compound	space group	functional	remark	result
LaYO₂	R-3m	r²SCAN + spin-orbit coupling	The undoped crystal's own electrons and holes change the coefficient by 10 μV/K or more up to 10²⁰ per cm³ at 300 K, up to 10²¹ at 600 K and up to 10²¹ at 900 K, and the second set's often at heavier doping and lower temperature too. Those values, of which some even have their sign reversed, hang on the overlap, and on giving electrons and holes the same relaxation time. r2SCAN can close a real gap. HSE06 gives these bands no gap	intrinsic Saa(300 K) -13 μV K⁻¹; intrinsic Saa(600 K) -15 μV K⁻¹; intrinsic Saa(900 K) -12 μV K⁻¹; c-axis Seebeck coefficient αc (undoped, T = 300 K) -19 μV K⁻¹; c-axis Seebeck coefficient αc (undoped, T = 600 K) -46 μV K⁻¹; c-axis Seebeck coefficient αc (undoped, T = 900 K) -61 μV K⁻¹
Ba₂BiAlO₆	Fm-3m	r²SCAN + spin-orbit coupling	The undoped crystal's own electrons and holes change the coefficient by 10 μV/K or more up to 10¹⁸ per cm³ at 300 K, up to 10²⁰ at 600 K and up to 10²⁰ at 900 K, and the second set's often at heavier doping and lower temperature too. Those values, of which some even have their sign reversed, hang on the gap, and on giving electrons and holes the same relaxation time. r2SCAN usually makes a gap too narrow. HSE06 gives these bands a gap of 1.24 eV	Seebeck coefficient α at room temperature without doping -373 μV K⁻¹; Seebeck coefficient α at 600 K without doping -174 μV K⁻¹; Seebeck coefficient α at 900 K without doping -124 μV K⁻¹
AgAl3As2Te2	P-4m2	HSE06 + spin-orbit coupling	-	intrinsic Saa(900 K) -192 μV K⁻¹; c-axis Seebeck coefficient αc (undoped, T = 900 K) -206 μV K⁻¹
FeRuP₄	P2/m	r²SCAN + spin-orbit coupling	The undoped crystal's own electrons and holes change the coefficient by 10 μV/K or more up to 10¹⁹ per cm³ at 600 K and up to 10²⁰ at 900 K, and the second set's often at heavier doping and lower temperature too. Those values hang on the gap, and on giving electrons and holes the same relaxation time. r2SCAN usually makes a gap too narrow. HSE06 gives these bands a gap of 1.11 eV	Seebeck coefficient along the maximum-conductivity direction at zero doping and T = 300 K -20 μV K⁻¹; Seebeck coefficient along the maximum-conductivity direction at zero doping and T = 600 K -28 μV K⁻¹; Seebeck coefficient along the maximum-conductivity direction at zero doping and T = 900 K 8 μV K⁻¹; Seebeck coeff. (intrinsic, 2nd most conductive direction, 300 K) 567 μV K⁻¹; Seebeck coeff. (intrinsic, 2nd most conductive direction, 600 K) 285 μV K⁻¹; Seebeck coeff. (intrinsic, 2nd most conductive direction, 900 K) 154 μV K⁻¹